Q: What does SevenNet-l3i5 (machine-learned potential) give for Fe2CoNi (space group I4/mmm, No. 139) (remark: without LO-TO splitting)?
A: The top zone-centre optical mode is 270 cm⁻¹.

Task: estimate the PET-OMat-S (machine-learned potential) result for Ta2AsP (space group Imm2) (remark: without LO-TO splitting).
Answer: top zone-centre optical mode 377 cm⁻¹

Task: estimate the PET-MAD-S 1.6 (machine-learned potential) result for GeSi2C2Sn (space group P3m1, No. 156) (remark: without LO-TO splitting).
Answer: top zone-centre optical mode 783 cm⁻¹

Task: estimate the PET-OMAD-S (machine-learned potential) result for Hg5Se2Te3 (space group R3m, No. 160) (remark: without LO-TO splitting).
Answer: top zone-centre optical mode 164 cm⁻¹